First-principles data

compound & case & theory & remark & result \\
\hline
clean Mo(110) & reaction InCp → C5H4In* + H* (by C-H scission; InCp = (cyclopentadienyl)indium) at a full inhibitor layer of butanethiol (bound by BuSH → C4H9S* + ½ H2; 5.9 per nm²), less one molecule per cell,, surface cell area 1.54 nm², p = 10 Pa & transition-state theory on rev-vdW-DF2//r2SCAN+rVV10 & not checked against measurements; from a constrained structure, not a true saddle; the top may be a constrained point on the way into the layer; with estimated vibrations & Arrhenius activation energy of the surface reaction starting from the adsorbed state at 250 °C 0.73 eV; log k (base 10, k in s⁻¹) for the surface reaction from the adsorbed state at 250 °C 5.0; base-10 logarithm of the reverse rate coefficient in s⁻¹ at 250 °C -0.3; log10 γ (γ = reaction probability per collision) at 250 °C -9.0 \\
monoclinic ZrO$_{2}$($\bar{1}$11), hydroxylated (4.5 bridging OH per nm²) & reaction O-[C5H13O2Si]* + MoCl5 → O-MoCl4* + [C5H13O2Si]Cl* at a full inhibitor layer of trimethoxy(propyl)silane (bound by Si(nPr)(OMe)3 + H* → SiC5H13O2* + CH4O; 2.3 per nm²), less one molecule per cell,, surface cell area 1.33 nm², p = 10 Pa & transition-state theory on r2SCAN+rVV10 & not checked against measurements; an unconfirmed saddle; other bonds change too; with estimated vibrations & log10(ν / s⁻¹) of the reaction out of the adsorbed state at 400 °C 13.2; log k (base 10, k in s⁻¹) for the surface reaction from the adsorbed state at 400 °C 6.5 \\
bare Ru(0001) & tricarbonyl(trimethylenemethane)ruthenium adsorbed on a full inhibitor layer of CF3C2H4SH (bound by CF3C2H4SH → C3H4SF3* + ½ H2; 5.7 per nm²), less one molecule per cell,, 1.57 nm² cell & transition-state theory on rev-vdW-DF2//r2SCAN+rVV10 & not checked against measurements; the reference layer relaxed to a lower form; with estimated vibrations & Arrhenius E$_{des}$ for intact molecular desorption at 250 °C 0.47 eV; log10 of the rate constant for non-dissociative desorption in s⁻¹ at 150 °C 11.9; log10 of the rate constant for non-dissociative desorption in s⁻¹ at 250 °C 13.0 \\
Si(100)-(2×1), with one H on each dimer atom, carrying the product of Ru(dmbd)(CO)3 → Ru(dmbd)(CO)2* + CO & H2 adsorbed, lateral cell area: 1.18 nm² & r2SCAN+rVV10 & - & shortest H–H distance between the molecule and the surface 2.59 Å \\
clean Cu(111) & reaction [C3H7O]* + Hf(NMe2)4 → NMe2* + [C3H7O]Hf(NMe2)3 (Hf(NMe2)4 = tetrakis(dimethylamido)hafnium) at a full inhibitor layer of isopropanol (bound by iPrOH → C3H7O* + ½ H2; 3.4 per nm²), surface cell area 1.48 nm², p = 10 Pa & transition-state theory on rev-vdW-DF2//r2SCAN+rVV10 & not checked against measurements; from a constrained structure, not a true saddle; with estimated vibrations & Arrhenius activation energy of the surface reaction starting from the adsorbed state at 250 °C 0.82 eV; log k (base 10, k in s⁻¹) for the surface reaction from the adsorbed state at 250 °C 2.0; base-10 logarithm of the reverse rate coefficient in s⁻¹ at 250 °C 3.1; log10 γ (γ = reaction probability per collision) at 250 °C -13.7 \\
clean W(110) & reaction [C6H5N]H* + SiH3(NSi2H6) → [C6H5N]SiH3* + disilazane at a full inhibitor layer of aniline (bound by aniline → C6H6N* + ½ H2; 2.7 per nm²), surface cell area 1.48 nm², p = 10 Pa & transition-state theory on r2SCAN+rVV10 & not checked against measurements; from a constrained structure, not a true saddle; other bonds change too; with estimated vibrations & log10 of the net rate per site in s⁻¹ at 150 °C, ignoring competing reactions -0.1; log10 of the net rate per site in s⁻¹ at 250 °C, ignoring competing reactions -0.9; log10 of the net rate per site in s⁻¹ at 350 °C, ignoring competing reactions -1.5 \\
amorphous Ta2O5 with 4.7 OH per nm², carrying the product of O-H* + Ru(acac)2(CO)2 → O-Ru(acac)(CO)2* + Hacac & H2 adsorbed, lateral cell area: 1.27 nm² & HSE06-D3(BJ)//r2SCAN+rVV10 & not checked against measurements; one patch of a glass that a learned potential made; the precursor's own reaction is doubtful; the reference surface relaxed to a lower form; the slab has a lower form & E$_{ads}$ of the molecule (negative = bound) -0.11 eV \\
amorphous WO$_{3}$ with 4.1 OH/nm² (model of the native oxide on W) & reaction [C2H3O2]* + MoCl5 → Cl* + [C2H3O2]MoCl4 at a full inhibitor layer of acetic acid (bound by AcOH + OH* → C2H3O2* + H2O; 3.4 per nm²), less one molecule per cell,, surface cell area 1.46 nm², p = 10 Pa & transition-state theory on r2SCAN+rVV10 & not checked against measurements; from a constrained structure, not a true saddle; one patch of a glass that a learned potential made; with estimated vibrations & Arrhenius activation energy of the surface reaction starting from the adsorbed state at 400 °C 1.32 eV; log10(ν / s⁻¹) of the reaction out of the adsorbed state at 400 °C 13.2; log k (base 10, k in s⁻¹) for the surface reaction from the adsorbed state at 400 °C 3.3; base-10 logarithm of the reverse rate coefficient in s⁻¹ at 400 °C 6.1; log10 γ (γ = reaction probability per collision) at 400 °C -6.5 \\